First-principles data

Formula, Space group, System, Functional, Remark, Result
4H-carborundum, "P6₃mc, No. 186", "In replacing C (In_C), 4H polytype, hexagonal carbon site, q = +1, 2 unpaired spins, without phonon-carrier scattering, orientation-averaged", PBEsol (partly with r²SCAN force constants) + T-matrix and Boltzmann transport, "the same calculation in r2SCAN missed its lab check on dopants that give free carriers; the defect's scattering is probably a little low; leaves out scattering by the defect's spin or reorientation; from a small supercell, whose images affect the defect strongly; sensitive to a small gap between the defect's levels", critical defect concentration for a 10% drop in κL at 300 K 1.6e+18 cm⁻³; critical defect concentration for a 50% drop in κL at 300 K 2.4e+19 cm⁻³
a parallel bilayer of GaS on H-MoTe2 in AbA BccB stacking, -, "sites lettered from the bottom, anions in capitals, strained to a common lattice", rev-vdW-DF2, not checked against measurements, VB edge position relative to E_vac on the upper side -5.172 eV; CBM energy referenced to the top-surface vacuum level -4.107 eV
uncovered Ru(0001) surface, -, "etch step HF(g) → F (on 3 Ru) + H (on 3 Ru) (HF breaking its H-F bond), 1.01 nm² surface cell", r²SCAN+rVV10, not checked against measurements, "forward activation barrier starting from the adsorbed reactant 0.38 eV; TS energy relative to separated reactants 0.05 eV; backward reaction barrier 1.22 eV; Ea,overall (largest rise from any state to a later one) 0.38 eV"
borosilicate glass (BSG) with 4 B atoms per 15 Si atoms (Si₃₀B₈O₇₂ cell), -, "reaction Si-O + HF → Si-F + H-O of one molecule with one Si-O bond, at the bond site of the lowest-energy saddle point identified", PBE0-D3(BJ) on r²SCAN+rVV10 geometries, "barely checked against measurements; the glass is a bond-switching model; probably about 0.2 eV too low, to judge by coupled cluster on molecules", barrier height from the molecule's lowest-energy configuration adjacent to the bond 1.15 eV
(-102) twin boundary of monoclinic ZrO₂, -, -, hybrid DFT (HSE06), not checked against measurements; the cut leaves faces that lie above the crystal's plain ones, work of separation 2.29 J m-2
a-In-Zn-O (cation ratio In:Zn = 1:1), -, "In atom (bonded to 6 O; 3.43 Å from the defect) at an O vacancy (charge 0; the missing O was bonded to 2 In and 2 Zn; nearest metals Zn at 1.6 Å, In at 2.0 Å, Zn at 2.1 Å, In at 2.3 Å and Zn at 3.4 Å)", DFT (r2SCAN), not checked against measurements; a learned potential made the glass; it may ionize in a larger cell; with the core hole its sign may differ, "In 1s binding energy shift without final-state effects, relative to the In average in the defect-free film -0.21 eV; change in the atom's initial-state In 1s binding energy on introducing the defect 0.00 eV"
Ag at the Σ17 (530)[001] symmetric tilt boundary in bcc Mo, -, "one Mo atom replaced by solute per 0.87 nm² of GB, 3.0 Å from the boundary plane", DFT (r2SCAN), this method missed its lab check, E_seg relative to a substitutional site in bulk Mo (negative if bound) -0.75 eV
a-InGaZnO₄, -, "Ga atom (bonded to 4 O; 3.33 Å from the defect) at interstitial H (charge -1; as H on metal; nearest metals Zn at 1.7 Å, Zn at 1.8 Å, In at 2.2 Å, Zn at 2.5 Å and In at 3.2 Å)", HSE06 on r²SCAN geometries, such values missed their lab check; a learned potential made the glass; usually not the lowest form at this charge, ⁷¹Ga quadrupolar coupling constant C_Q 18.2 MHz
HF on GaN(0001) with the top Ga atoms 75% NH₂- and 25% NH₃-covered, -, "adsorbed without dissociation, 0.95/nm²", r²SCAN+rVV10, "the slab has an unscreened polarization field; at best metastable, as a reacted form is lower in r2SCAN+rVV10", "shortest donor-H-to-acceptor distance in F-H···N hydrogen bonds from the adsorbate 1.37 Å; largest F-H bond length change, adsorbed minus free molecule 0.142 Å"
structural model 2 of SiO₂ on (001)-oriented Si, -, "Si dangling bond (backed by three Si, a model of the Pb1 centre) (charge +1; 1.4 Å into the Si from the interface; nearest its centre are Si at 0.0 Å, Si at 2.3 Å and Si at 2.3 Å) in a stack", PBEsol on HSE06 geometries, atoms' shifts narrowly missed their lab check; one small model of the interface, "Si 2p ΔBE due to the defect (initial state, single atom, r = 4.0 Å from the defect centre) 0.32 eV"
polar o-phase of HfO₂ (Pca2₁), -, "stress-free, uniform polarization reversal through the tetragonal structure", DFT (r2SCAN), the same calculation in r2SCAN+rVV10 missed its lab check; real films switch at far lower fields, "theoretical intrinsic coercivity from the steepest slope of the polarization-reversal path, forward 19.2 MV/cm; intrinsic coercive field from the maximum slope of the switching path, backward 19.4 MV/cm"
Cl in place of one N atom 2.4 Å below the N-terminated ε-TaN(10-11) surface, -, -, BEEF-vdW on rescaled rev-vdW-DF2 geometries, "the same calculation in rev-vdW-DF2 missed its lab check on pure metals; metastable, as the impurity lies over 1 eV lower away from the site", "substitution energy (Cl taken from gaseous HCl minus ½ H2, N returned to gaseous NH3 minus 3/2 H2) 5.51 eV; seg. energy (ref. like site at depth 4.8 Å, negative favors this site) -0.29 eV"
(101) surface of α-cristobalite SiO₂ with a single-silanol density of 4.9 nm⁻², -, "surface O atom (bonded to Si, and to Si of the adsorbate; 0.4 Å below the adsorbate-free surface's top heavy atom) beside the adsorbed product of the step O-SiCl3* + NH3 → O-SiCl2(NH2)* + HCl (earlier: SiCl4 binds at O-H and loses Cl as HCl), areal coverage of 0.61 per square nanometer", HSE06 ΔSCF on r²SCAN+rVV10 geometries, "its lab check passed, but had no case like this; the product may have lower forms", "O 1s core ionization energy (relative to the vacuum level of the surface with no adsorbate, calibrated using one experimental peak) 538.21 eV; O 1s CLS relative to the substrate component 0.25 eV"
clean α-Al₂O₃(0001) surface, -, "C atom (in C9H24HfN3; bonded to 3 H and C; 3.2 Å above the adsorbate-free surface's top heavy atom; one of 2 alike) of the adsorbed product of the step Hf(NEtMe)4 → Hf(NEtMe)3* + NEtMe*, areal coverage of 0.73 per square nanometer", r²SCAN ΔSCF on r²SCAN+rVV10 geometries, "its lab check passed, but had no case like this; the product may have lower forms", "C 1s core ionization energy (relative to the vacuum level of the surface with no adsorbate, calibrated using one experimental peak) 289.72 eV"
initially clean RuAl(110) after adsorption of 8.0 O atoms per nm², -, "removal of one surface atom as Ru(g), 1.00 nm² surface cell", RPBE//r²SCAN+rVV10, "not checked against measurements; a rebuilt layer, which a real surface needn't reach; an upper bound; r2SCAN+rVV10's magnetism here may be an artefact", "energy required for removal at the least strongly held site found, any ligands being taken from the surface 6.71 eV"
titanium monoaluminide, "P4/mmm, No. 123", "superlattice intrinsic stacking fault (SISF) on (111), R = 1/6[11-2]", PBEsol on r²SCAN geometries, the same calculation in r2SCAN missed its lab check, planar fault energy 164 mJ/m²
the transition state of the gas-phase reaction SiCl3(CH2CH2CH3) + Si(NH2)4 → Si(NH2)3(NHSiCl2(CH2CH2CH3)) + HCl, -, "singlet path, step 2 of 2; second reactant: a molecular model of an amino group; surface modeled: silicon nitride", ωB97X-D3(BJ), -, scissile Si–Cl bond distance 3.80 Å; Mayer bond order of the reaction's scissile Si–Cl bond 0.03; scissile H–N bond distance 1.22 Å; Mayer bond order of the reaction's scissile H–N bond 0.47; Si-N bond distance (bond that forms during the reaction) 1.77 Å; Si-N MBO (bond formed on reaction) 1.04
cristobalite-like germanium(IV) selenide, "I-42d, No. 122", As replacing Se (As_Se), r²SCAN+rVV10 with HSE06 band edges, such peaks were too low in GaN; this method missed its lab check on levels, emission peak energy for radiative hole capture in charge state -1 1.03 eV
otherwise H-passivated Si(001)-(2×1) surface, -, "band of the wag of BH2 bonded to Ge and Si (mixed with the Ge-B stretch of BH2 bonded to Ge and Si; bend of SiH bonded to B and two Si; the lower in wavenumber of 2 such; one mode per cell) at the reacting site after the step BH3(g) → BH2* + H* (at the two atoms of one dimer (bare Si and bare Ge)), cell area 2.4 nm²", DFT-PBEsol, "not checked against measurements; the product may have lower forms; rough, from few k-points", total in-plane IR intensity per cell (both components added) 32 km/mol
alpha-gallia, -, Ti replacing Ga (Ti_Ga), DD-RSH-CAM, less sure for a partly filled d or f shell; the host's gap may be too wide; this method missed its lab check, donor level (1+/0) above Ev 4.52 eV; donor level (1+/0) below Ec 1.38 eV
"CoSi₂(111) (bare, Si-Co-Si termination)", -, "surface Co atom (bonded to 7 Si, and to Si of the adsorbate; 0.4 Å below the adsorbate-free surface's top heavy atom) beside intact adsorbed SiH2(NEt2)2, areal coverage of 0.91 per square nanometer", PBEsol ΔSCF on r²SCAN+rVV10 geometries, "its lab check passed, but had no case like this; partly dissociated, with a bond stretched by over 18%; at best metastable, as a reacted form is lower", Co 2p3/2 CLS relative to the substrate component 0.07 eV
the gas-phase dissociative electron attachment e⁻ + HI → I + H⁻, -, -, B2GP-PLYP-D3(BJ)//ωB97X-D3(BJ), not checked against measurements, thermochemical threshold at 0 K 2.36 eV
beta-Si3N4, P63/m, "Pd on Si's site, net spin 3 μB at charge -1 and 2 μB at charge -2", HISS, the spin is unsure; such values missed their lab check, "relaxation energy in charge state -1, from the equilibrium geometry of charge state -2 0.74 eV; Huang–Rhys factor for lattice relaxation after the charge-state change -2 → -1, evaluated in charge state -1 18; 1D effective phonon energy ħΩ, charge -1, -1/-2 CCD 33 meV; relaxation energy in charge state -2, from the equilibrium geometry of charge state -1 0.73 eV; Huang–Rhys factor for lattice relaxation after the charge-state change -1 → -2, evaluated in charge state -2 18; 1D effective phonon energy ħΩ, charge -2, -1/-2 CCD 33 meV"
Ba₃Al₂Ge₂, "Immm, No. 71", "crystal structure from r²SCAN, cell edges a, b, c in order of increasing length", DFT (r2SCAN), -, "ρ₀λ product along a (constant mean free path approximation) 23.9 ×10⁻¹⁶ Ω m²; (ρ₀λ)_b, constant mean free path 43.5 ×10⁻¹⁶ Ω m²; (ρ₀λ)_c, constant mean free path 464 ×10⁻¹⁶ Ω m²; resistivity-mean free path product ρλ in the constant-λ approximation (from the orientationally averaged conductivity) 44.8 ×10⁻¹⁶ Ω m²"